Calculated properties

Calculations on a Zn atom (bonded to 4 O; 3.38 Å from the defect) at interstitial H (charge -1; as a hydroxyl; nearest metals Zn at 2.2 Å, In at 2.6 Å, Ga at 2.6 Å, In at 2.7 Å and In at 2.8 Å) in a-InGaZnO₄ (cooling rate 3 K/ps) with HSE06 on r2SCAN geometries (remark: such values missed their lab check; a learned potential made the glass; metals trap two of the electrons, and in HSE06 such forms are almost never as stable as charge +1; includes a lasting rearrangement of the glass) yield a QCC C_Q for Zn-67 of -21.0 MHz.